theta-CuAl2 (I4/mcm), Sn on Al's site by r2SCAN (remark: not checked against measurements) → lowest principal value of the force dipole tensor (positive when it dilates the crystal) 5.1 eV, median of the three elastic dipole tensor eigenvalues (positive when the crystal tends to expand) 5.9 eV, P1 (elastic dipole principal values ordered P1 ≥ P2 ≥ P3, positive for dilatation of the crystal) 7.8 eV
zinc-blende Si0.5Ge0.5, manganese substitutional on silicon (Mn_Si), chemically ordered alloy, most stable configuration at every charge state by r2SCAN (remark: not checked against measurements) → algebraically smallest eigenvalue of Pij, the elastic dipole tensor, in the 0 charge state (positive if the crystal expands) -0.1 eV, median of the three elastic dipole tensor eigenvalues for the defect with charge 0 (positive when the crystal tends to expand) -0.1 eV, largest principal value of the elastic dipole tensor in charge state 0 (positive for lattice expansion) 6.7 eV